Simulation summary

tetragonal rutile-type tin(IV) oxide by RPBE => electron band mass 0.16 m_e; vs expt.: electron mass 0.24 m_e (rutile)
LaNaNi₄Si₂ (P6̄m2, no. 187) by DFT-r2SCAN => mean density of states in a window of roughly ±0.2 eV centred on E_F 0.655 states/eV per atom
NdCrO₃ (neodymium orthochromite) (Pm3̄m, no. 221) by DFT-PBEsol => formation enthalpy -2.7 eV atom⁻¹
Ag2Al2SSe3 (P3m1) by PET-OMAD-S+D3(BJ) (machine-learned potential) => lowest optical-branch frequency at the BZ center (negative for an imaginary mode) -40.52 cm⁻¹
BaBiClO₂ (Cmcm, no. 63) by PET-MAD-S 1.6 (machine-learned potential) => cell volume per atom 22 Å³ per atom
HfZr3C3N (R3m), -0.8% biaxial strain in the (11-20) plane by PET-OMat-S (machine-learned potential) => strain energy per atom 2.561 meV atom⁻¹, direction-averaged in-plane stress σ_ip (positive for tension) -4.051 GPa
Al₃O₆Sc (R3, no. 146) by DFT-PBE (remark: doubtful) => electron band mass 2.67 m_e
TaW₆ (C2/m, no. 12), (001)-plane biaxial strain: -2.4% by CHGNet 0.3.0 (machine-learned potential) => cell volume per atom 16 Å³ per atom
Ge₄Ni₃Pt (P4/mmm, no. 123), under 10 GPa by RPBE => cell volume per atom 13 Å³ per atom
CoFeO₆Pb₂ (Fm3̄m, no. 225) by PET-OMat-S (machine-learned potential) => bulk modulus B 121 GPa
AgMn₃Ni₂P₃ (Amm2, no. 38), (001)-plane biaxial strain: -0.8% by RPBE => magnetic moment 0.7 Bohr magnetons per atom
Sr2NbTiO6 (I4/m) by PBEsol+U => mean density of states in a window of roughly ±0.2 eV centred on E_F 0.216 states/eV per atom
TlAlPAs (R3m) by PBEsol+D3(BJ) => formation enthalpy -0.1 eV atom⁻¹
cubic tricesium antimonide by DFT-PBE => electron band mass 0.15 m_e
Ge₇Si (P4̄3m, no. 215), (111)-plane biaxial strain: +1.6% by GFN1-xTB (tight binding) (remark: without LO-TO splitting) => top zone-centre optical mode 301 cm⁻¹
S₃SeSn₂ (P3m1, no. 156), (0001)-plane biaxial strain: -1.2% by PBE+D3(BJ) => theoretical energy gap 0.5 eV